First-principles data

formula	space group	case	functional	volume [Å³ per atom]
monoclinic ordered MgS0.8Se0.2	Cm	-	PBEsol	23.2
SiSn	C2/c	-1% biaxial strain in the (001) plane	GFN1-xTB (tight binding)	26.5